Relaxed structures from a DFT study of N on S's site at the S core of the 30° Shockley partial in ZnS (F-43m)

They can include metastable forms and reference structures, such as a clean host or a free molecule. Learned potentials proposed many of the starting structures, and made any amorphous part.

The defect in the dipole's cell (NS287Zn288, charge -1), relaxed in r2SCAN:
576
Lattice="20.4859 -18.6917 0.9476 19.2474 18.6917 -1.1336 0 0 15.2456" pbc="T T T"
Zn 12.669 9.667 -0.459
Zn 25.905 9.771 -0.529
S 12.691 12.033 -0.459
S 25.904 12.077 -0.489
S 21.551 5.83 -0.363
Zn 17.103 6.565 -0.365
Zn 23.726 6.637 -0.424
S 17.102 8.915 -0.398
S 23.716 8.957 -0.442
Zn 19.3 9.703 -0.394
S 19.318 12.042 -0.376
Zn 14.911 12.792 -0.388
Zn 21.523 12.844 -0.404
Zn 21.592 3.5 -0.278
S 21.556 15.175 -0.339
Zn 17.183 15.933 -0.302
S 24.017 -0.403 -0.073
Zn 19.544 0.375 -0.105
Zn 26.142 0.44 -0.104
S 22.001 -3.5 0.093
Zn 17.521 -2.709 0.092
Zn 24.188 -2.742 0.116
S 28.748 -3.448 0.222
S 13.265 -6.639 0.349
Zn 28.735 -5.839 0.311
Zn 11.054 -2.71 0.349
Zn 8.868 -5.824 0.549
Zn 30.987 -2.783 0.541
S 8.854 -3.534 0.636
S 35.442 -3.548 0.627
Zn 4.527 -2.705 0.74
S 4.59 -0.373 0.847
S 31.175 -0.403 0.809
S 37.772 -0.414 0.758
Zn 35.606 0.381 0.803
Zn 2.432 0.41 0.914
Zn 9.207 0.302 0.987
S 35.746 2.71 0.983
Zn 4.846 3.512 1.095
Zn 31.467 3.605 1.113
S 9.338 2.675 1.23
S 31.446 5.896 1.181
Zn 29.248 0.627 1.317
S 29.253 2.871 1.348
Zn 7.129 6.584 1.258
Zn 11.607 3.321 1.438
S 11.568 5.738 1.413
Zn 27.018 6.692 1.355
S 27.013 8.992 1.367
Zn 24.819 12.874 1.426
S 24.852 5.857 1.479
Zn 13.765 6.529 1.492
Zn 20.426 6.603 1.54
S 13.777 8.899 1.454
S 20.414 8.937 1.511
Zn 15.984 9.672 1.503
Zn 22.607 9.739 1.469
S 16.009 12.025 1.517
S 22.614 12.063 1.494
Zn 18.22 12.812 1.533
S 16.113 2.7 1.604
S 22.73 2.717 1.636
Zn 18.285 3.475 1.632
Zn 24.876 3.543 1.556
S 18.241 5.818 1.55
S 18.264 15.153 1.597
Zn 20.481 15.96 1.576
S 14.15 -0.412 1.826
S 20.711 -0.397 1.821
S 27.32 -0.387 1.831
Zn 16.293 0.35 1.804
Zn 22.87 0.391 1.811
S 23.088 -15.944 2.027
S 18.676 -3.502 2.001
S 25.353 -3.49 2.042
Zn 14.272 -2.711 2.042
Zn 20.851 -2.726 1.983
Zn 18.71 -15.171 2.059
S 18.762 -12.841 2.127
S 25.377 -12.83 2.121
Zn 20.973 -12.051 2.102
S 20.984 -9.715 2.121
Zn 23.191 -8.944 2.129
S 16.544 -6.602 2.133
S 23.182 -6.6 2.093
Zn 18.731 -5.823 2.087
Zn 25.386 -5.847 2.132
Zn 27.559 -2.757 2.09
Zn 14.411 -12.032 2.21
S 14.39 -9.728 2.245
S 27.622 -9.739 2.197
Zn 16.58 -8.916 2.16
S 29.849 -6.616 2.235
S 12.127 -3.573 2.241
Zn 29.841 -8.995 2.287
Zn 12.162 -5.85 2.262
Zn 9.972 -8.925 2.39
S 9.957 -6.629 2.441
Zn 32.074 -5.893 2.39
S 32.111 -3.525 2.45
Zn 34.353 -2.777 2.535
S 5.586 -3.504 2.633
Zn 7.808 -2.687 2.558
S 7.849 -0.385 2.749
S 34.481 -0.426 2.698
Zn 32.352 0.425 2.737
Zn 38.884 0.393 2.672
S 1.319 -0.391 2.812
Zn 5.723 0.405 2.757
Zn 34.697 3.526 2.898
S 5.938 2.747 3.003
S 32.481 2.734 3.002
Zn 8.218 3.428 3.118
Zn 30.348 6.683 3.103
S 8.225 5.805 3.172
S 28.141 5.924 3.249
Zn 28.113 3.64 3.266
Zn 10.459 6.522 3.3
S 10.458 8.907 3.256
Zn 25.903 9.769 3.283
S 25.898 12.075 3.322
S 12.769 2.662 3.414
S 14.91 5.799 3.413
S 21.554 5.833 3.449
Zn 17.105 6.571 3.448
Zn 23.729 6.638 3.388
S 17.101 8.919 3.414
S 23.715 8.957 3.37
Zn 12.669 9.666 3.352
Zn 19.301 9.705 3.417
S 12.691 12.032 3.352
S 19.317 12.043 3.436
Zn 14.911 12.791 3.423
Zn 21.523 12.845 3.407
S 26.004 2.745 3.468
Zn 14.955 3.44 3.487
Zn 21.603 3.504 3.535
S 21.555 15.175 3.472
Zn 17.183 15.933 3.51
S 19.437 2.714 3.554
S 10.934 -0.538 3.69
S 17.434 -0.398 3.743
S 24.014 -0.402 3.735
Zn 13.01 0.312 3.74
Zn 19.592 0.383 3.72
Zn 26.14 0.439 3.705
Zn 22.003 -15.167 3.936
S 21.999 -3.499 3.903
Zn 17.547 -2.722 3.9
Zn 24.187 -2.741 3.927
S 19.781 -15.963 3.958
S 22.062 -12.828 4.005
Zn 24.284 -12.059 4.025
Zn 17.681 -12.044 4.039
S 24.301 -9.709 4.039
Zn 19.877 -8.936 4.027
S 19.855 -6.607 3.997
S 26.523 -6.595 4.05
Zn 15.437 -5.819 4.05
Zn 22.049 -5.836 3.991
S 15.382 -3.51 3.972
S 28.747 -3.448 4.034
S 15.478 -12.848 4.105
S 17.677 -9.72 4.063
Zn 26.52 -8.961 4.094
Zn 28.735 -5.839 4.123
Zn 13.288 -8.945 4.161
S 13.263 -6.649 4.162
Zn 11.044 -2.731 4.179
S 11.08 -9.712 4.282
Zn 8.861 -5.831 4.362
S 8.842 -3.54 4.447
S 35.442 -3.549 4.438
Zn 30.987 -2.783 4.353
Zn 4.525 -2.705 4.551
S 31.175 -0.403 4.621
S 37.773 -0.414 4.57
Zn 35.607 0.382 4.615
S 4.589 -0.372 4.659
Zn 2.431 0.41 4.726
Zn 9.156 0.302 4.793
S 35.746 2.711 4.794
Zn 4.845 3.513 4.908
Zn 31.467 3.603 4.925
S 9.333 2.673 5.042
S 31.445 5.895 4.994
Zn 29.246 0.625 5.128
Zn 7.13 6.584 5.07
S 29.252 2.87 5.16
S 11.565 5.752 5.23
Zn 27.019 6.692 5.167
S 27.013 8.991 5.179
Zn 24.816 12.872 5.239
Zn 11.59 3.352 5.288
S 24.853 5.857 5.292
Zn 13.768 6.532 5.309
S 13.777 8.9 5.266
S 20.414 8.938 5.323
Zn 15.984 9.674 5.317
Zn 22.607 9.738 5.281
S 16.009 12.026 5.329
S 22.612 12.062 5.306
Zn 18.221 12.813 5.345
S 16.116 2.706 5.422
Zn 18.294 3.479 5.448
Zn 24.879 3.543 5.369
S 18.241 5.82 5.363
Zn 20.427 6.605 5.353
S 18.264 15.154 5.409
Zn 20.482 15.961 5.388
S 22.733 2.718 5.45
S 20.724 -0.397 5.646
S 27.317 -0.387 5.642
Zn 16.297 0.367 5.636
Zn 22.882 0.393 5.628
S 14.15 -0.403 5.707
S 23.087 -15.944 5.838
S 18.681 -3.503 5.818
Zn 20.858 -2.728 5.799
Zn 18.71 -15.169 5.871
S 18.761 -12.839 5.94
S 25.377 -12.829 5.932
Zn 20.972 -12.05 5.914
S 20.983 -9.714 5.933
Zn 23.19 -8.943 5.941
S 23.18 -6.599 5.905
Zn 18.735 -5.826 5.902
Zn 25.384 -5.846 5.943
S 25.352 -3.489 5.853
Zn 27.558 -2.757 5.901
Zn 14.258 -2.715 5.876
Zn 14.41 -12.035 6.022
S 27.623 -9.739 6.008
Zn 16.582 -8.927 5.977
S 16.55 -6.613 5.958
S 29.849 -6.618 6.045
S 14.39 -9.731 6.059
Zn 29.842 -8.998 6.097
Zn 12.162 -5.859 6.076
S 12.122 -3.579 6.059
Zn 9.972 -8.927 6.202
Zn 32.074 -5.894 6.201
S 9.955 -6.631 6.251
S 32.111 -3.525 6.261
Zn 34.353 -2.778 6.347
S 5.582 -3.505 6.445
Zn 7.803 -2.691 6.373
S 34.481 -0.427 6.509
Zn 32.352 0.426 6.549
Zn 38.886 0.392 6.484
S 1.323 -0.391 6.626
S 7.842 -0.389 6.571
Zn 5.717 0.404 6.573
Zn 34.697 3.526 6.71
S 5.937 2.746 6.815
S 32.481 2.734 6.814
Zn 8.218 3.426 6.937
Zn 30.348 6.683 6.915
S 8.224 5.804 6.984
Zn 28.113 3.64 7.079
S 28.142 5.924 7.062
Zn 10.457 6.524 7.125
S 10.457 8.909 7.069
Zn 25.903 9.768 7.095
S 25.898 12.074 7.134
S 12.767 2.659 7.24
S 14.909 5.798 7.226
Zn 23.729 6.638 7.201
S 17.101 8.919 7.226
S 23.715 8.956 7.181
Zn 12.669 9.666 7.165
Zn 19.301 9.705 7.23
S 12.691 12.032 7.164
S 19.317 12.043 7.248
Zn 14.911 12.791 7.235
Zn 21.523 12.845 7.22
S 26.004 2.745 7.281
Zn 14.953 3.439 7.316
Zn 21.603 3.504 7.348
S 21.554 5.833 7.261
Zn 17.104 6.571 7.263
S 21.557 15.175 7.284
Zn 17.183 15.933 7.322
S 19.437 2.714 7.368
S 10.937 -0.537 7.499
Zn 19.591 0.384 7.542
Zn 26.141 0.439 7.52
S 17.433 -0.397 7.561
S 24.014 -0.402 7.555
Zn 22.004 -15.168 7.748
S 21.999 -3.498 7.719
Zn 17.548 -2.72 7.719
Zn 24.188 -2.741 7.741
Zn 13.006 0.315 7.666
S 19.782 -15.963 7.769
S 22.063 -12.829 7.816
Zn 24.284 -12.06 7.837
S 24.302 -9.71 7.849
Zn 19.877 -8.935 7.84
S 19.855 -6.605 7.813
Zn 22.049 -5.835 7.805
S 15.382 -3.509 7.789
S 28.748 -3.448 7.844
S 15.478 -12.848 7.919
Zn 17.681 -12.042 7.854
S 17.677 -9.718 7.882
Zn 26.52 -8.961 7.905
S 26.523 -6.596 7.86
Zn 15.436 -5.818 7.87
Zn 28.735 -5.839 7.933
Zn 13.288 -8.945 7.975
S 13.263 -6.649 7.976
Zn 11.042 -2.726 8.007
S 11.08 -9.711 8.094
Zn 8.861 -5.833 8.175
S 35.443 -3.549 8.25
Zn 30.987 -2.783 8.164
S 8.841 -3.542 8.257
Zn 4.527 -2.705 8.365
S 31.175 -0.403 8.432
S 37.773 -0.415 8.381
Zn 35.607 0.381 8.426
S 4.597 -0.373 8.481
Zn 2.437 0.409 8.542
Zn 9.168 0.305 8.614
S 35.746 2.71 8.606
Zn 4.847 3.51 8.722
Zn 31.468 3.605 8.737
S 31.447 5.897 8.806
Zn 29.249 0.627 8.94
S 9.341 2.674 8.854
Zn 7.13 6.582 8.884
S 29.253 2.871 8.972
S 11.565 5.744 9.045
Zn 27.018 6.692 8.979
S 27.013 8.991 8.991
Zn 11.612 3.331 9.143
S 24.852 5.857 9.104
Zn 13.764 6.53 9.124
S 13.777 8.899 9.078
S 20.414 8.937 9.134
Zn 15.983 9.672 9.13
Zn 22.607 9.738 9.093
S 16.009 12.025 9.141
S 22.615 12.063 9.118
Zn 24.819 12.873 9.052
S 16.113 2.7 9.238
Zn 24.877 3.543 9.182
S 18.24 5.819 9.174
Zn 20.425 6.603 9.165
Zn 18.22 12.812 9.158
S 18.265 15.153 9.221
Zn 20.483 15.959 9.2
S 22.731 2.717 9.264
Zn 18.284 3.476 9.263
Zn 22.871 0.392 9.445
S 20.711 -0.395 9.471
S 27.321 -0.387 9.454
Zn 16.294 0.353 9.47
S 23.089 -15.945 9.65
S 18.677 -3.498 9.634
Zn 20.853 -2.724 9.614
S 14.15 -0.402 9.591
Zn 18.711 -15.171 9.682
S 25.377 -12.831 9.744
Zn 20.973 -12.051 9.725
S 20.985 -9.715 9.744
S 23.182 -6.6 9.716
Zn 18.73 -5.82 9.717
S 25.354 -3.49 9.665
Zn 27.56 -2.757 9.712
Zn 14.27 -2.708 9.705
S 18.762 -12.841 9.751
Zn 14.411 -12.031 9.835
S 27.623 -9.74 9.819
Zn 16.579 -8.913 9.794
Zn 23.191 -8.944 9.752
S 16.543 -6.597 9.783
Zn 25.386 -5.847 9.754
S 14.39 -9.727 9.872
Zn 29.84 -8.993 9.908
S 29.848 -6.615 9.856
Zn 12.161 -5.851 9.891
S 12.124 -3.573 9.874
Zn 9.972 -8.926 10.015
Zn 32.074 -5.893 10.012
S 9.956 -6.63 10.063
S 32.111 -3.524 10.072
Zn 34.353 -2.777 10.158
Zn 7.809 -2.69 10.186
S 5.587 -3.505 10.257
S 34.481 -0.426 10.32
Zn 38.886 0.392 10.295
S 1.322 -0.392 10.437
S 7.876 -0.393 10.399
Zn 5.748 0.398 10.389
Zn 32.352 0.426 10.36
Zn 34.698 3.526 10.521
S 5.941 2.743 10.626
S 32.482 2.735 10.626
Zn 8.223 3.418 10.75
Zn 30.349 6.688 10.727
S 8.225 5.802 10.796
Zn 28.114 3.643 10.89
S 28.143 5.927 10.873
Zn 10.455 6.533 10.928
S 10.455 8.915 10.879
Zn 25.905 9.77 10.908
S 25.904 12.076 10.946
S 14.907 5.792 11.036
Zn 23.727 6.637 11.013
S 17.101 8.914 11.038
S 23.716 8.956 10.993
Zn 12.669 9.668 10.976
Zn 19.299 9.703 11.042
S 12.691 12.034 10.975
Zn 14.911 12.792 11.046
Zn 21.523 12.844 11.031
S 12.773 2.591 11.058
S 26.006 2.746 11.092
Zn 14.92 3.424 11.131
S 21.551 5.83 11.073
Zn 17.099 6.563 11.076
S 19.318 12.041 11.059
S 21.558 15.174 11.096
Zn 17.183 15.933 11.133
S 19.429 2.711 11.18
Zn 21.594 3.5 11.161
S 11.019 -0.505 11.335
Zn 26.142 0.44 11.331
S 17.39 -0.387 11.413
S 24.017 -0.402 11.363
Zn 19.547 0.378 11.366
S 22.001 -3.5 11.529
Zn 17.526 -2.702 11.527
S 19.782 -15.963 11.581
Zn 22.005 -15.169 11.559
S 22.063 -12.829 11.627
Zn 24.285 -12.06 11.649
S 19.858 -6.606 11.622
Zn 22.05 -5.836 11.615
S 15.362 -3.466 11.636
Zn 24.189 -2.741 11.552
S 15.478 -12.848 11.729
Zn 17.682 -12.043 11.663
S 17.679 -9.721 11.69
S 24.302 -9.71 11.661
Zn 26.521 -8.961 11.717
Zn 19.878 -8.934 11.651
S 26.523 -6.596 11.672
Zn 15.425 -5.768 11.695
Zn 28.736 -5.839 11.745
S 28.748 -3.448 11.656
Zn 13.289 -8.933 11.788
S 13.265 -6.638 11.788
Zn 11.042 -2.703 11.825
Zn 13.159 0.126 11.779
S 11.082 -9.706 11.907
Zn 8.868 -5.828 11.99
Zn 30.987 -2.783 11.975
S 8.848 -3.538 12.071
S 35.442 -3.548 12.061
Zn 4.528 -2.705 12.177
S 31.175 -0.402 12.243
S 37.772 -0.414 12.192
Zn 35.607 0.382 12.237
S 4.597 -0.374 12.285
Zn 2.438 0.409 12.349
S 35.746 2.71 12.417
Zn 9.243 0.29 12.468
Zn 4.848 3.51 12.531
Zn 31.468 3.605 12.548
S 31.447 5.897 12.616
S 9.346 2.676 12.668
Zn 7.13 6.583 12.693
Zn 29.249 0.627 12.751
S 29.253 2.871 12.783
S 11.565 5.763 12.849
Zn 27.021 6.698 12.79
S 27.02 8.999 12.802
Zn 11.615 3.362 12.889
S 24.855 5.859 12.914
Zn 13.768 6.533 12.928
S 13.778 8.903 12.889
S 20.411 8.929 12.945
Zn 15.984 9.674 12.939
Zn 22.604 9.735 12.904
S 22.614 12.06 12.929
Zn 24.818 12.872 12.862
S 16.082 2.654 13.038
Zn 24.877 3.545 12.992
S 18.231 5.796 12.985
Zn 20.413 6.592 12.976
S 16.01 12.026 12.952
Zn 18.221 12.812 12.968
S 18.264 15.154 13.032
Zn 20.482 15.96 13.01
S 22.732 2.718 13.073
Zn 18.247 3.44 13.069
N 14.182 -0.426 13.347
S 20.72 -0.399 13.268
S 27.321 -0.386 13.265
Zn 15.975 0.253 13.26
Zn 22.874 0.393 13.251
S 18.675 -3.499 13.44
Zn 20.848 -2.729 13.422
S 23.09 -15.945 13.461
Zn 18.711 -15.171 13.493
Zn 20.973 -12.051 13.536
S 23.183 -6.6 13.527
Zn 18.732 -5.817 13.524
S 25.354 -3.49 13.476
Zn 27.56 -2.757 13.524
Zn 14.231 -2.366 13.482
S 18.762 -12.841 13.562
S 25.378 -12.831 13.555
Zn 14.411 -12.031 13.645
S 20.985 -9.716 13.555
S 27.623 -9.739 13.631
Zn 16.581 -8.917 13.599
Zn 23.192 -8.944 13.563
S 16.549 -6.605 13.579
Zn 25.386 -5.847 13.566
S 14.391 -9.727 13.681
Zn 29.841 -8.995 13.721
S 29.849 -6.615 13.668
Zn 12.183 -5.805 13.698
S 12.172 -3.528 13.676
Zn 9.979 -8.909 13.826
Zn 32.074 -5.893 13.824
S 9.975 -6.612 13.875
S 32.111 -3.524 13.883
Zn 34.353 -2.777 13.969
Zn 7.811 -2.689 13.998
S 5.588 -3.505 14.069
S 34.481 -0.426 14.131
Zn 38.885 0.393 14.106
S 1.321 -0.392 14.245
S 7.861 -0.389 14.202
Zn 5.735 0.403 14.195
Zn 32.352 0.426 14.171
Zn 34.698 3.526 14.332
S 5.94 2.746 14.438
S 32.482 2.735 14.437
Zn 30.349 6.688 14.537
Zn 8.222 3.426 14.551
S 8.225 5.805 14.607
Zn 28.113 3.642 14.701
S 28.143 5.927 14.684
Zn 10.458 6.528 14.742
S 10.456 8.912 14.692
S 12.774 2.624 14.819
S 14.909 5.796 14.846
Zn 13.155 0.19 14.896
S 26.005 2.746 14.902
Zn 14.938 3.433 14.908
S 19.428 2.709 14.986
S 10.992 -0.515 15.123
S 17.392 -0.4 15.142
S 19.782 -15.963 15.392
Zn 22.005 -15.168 15.37
S 22.063 -12.829 15.439
S 19.857 -6.607 15.431
Zn 22.05 -5.836 15.426
S 15.357 -3.476 15.364
S 15.478 -12.848 15.54
Zn 24.285 -12.06 15.459
Zn 17.682 -12.044 15.474
S 17.679 -9.721 15.499
S 24.302 -9.71 15.472
Zn 26.52 -8.961 15.528
Zn 19.878 -8.935 15.461
S 26.523 -6.596 15.483
Zn 15.427 -5.774 15.472
Zn 13.289 -8.934 15.594
S 11.082 -9.707 15.716
